* TaNbWRu3 [Pm, monoclinic]: PBEsol incompressibility 281 GPa
* Nb4MoN5 [Amm2, orthorhombic]: MACE-MPA-0 (machine-learned potential) incompressibility 396 GPa
* GaAl4As5 [I-4, tetragonal]: PBEsol incompressibility 72 GPa
* ZrCuGe [P63/mmc, hexagonal]: PET-OMat-S (machine-learned potential) incompressibility 124 GPa